Calculated properties

Compound & Space group & Case & Functional & Surface energy σ [J/m2] & observed \\
\hline
rutile TiO2 (110) & P4_2/mnm & 6.5 Å thick layer & PBEsol & 0.44 & TiO2 (rutile, P42/mnm): mean surface energy = 2.2 J/m² (calorimetry) \\